DFT results

amorphous SiO₂ with 4.1 OH/nm², reaction O-H* + O-WCl5* → (O)2WCl4* + HCl (later ligand exchange; following O-H* + WCl6 → O-WCl5* + HCl; the grafted W is bonded to one O of the surface), 1.45 nm² supercell / r2SCAN+rVV10 (remark: one patch of a glass that a learned potential made) / transition-state interatomic distance of the H–Cl bond made in the reaction 1.72 angstrom / transition-state interatomic distance of the W–O bond made in the reaction 2.29 angstrom / transition-state interatomic distance of the O–H bond broken in the reaction 1.06 angstrom / transition-state interatomic distance of the W–Cl bond broken in the reaction 3.34 angstrom / lower bound on the TS imaginary frequency 84 1/cm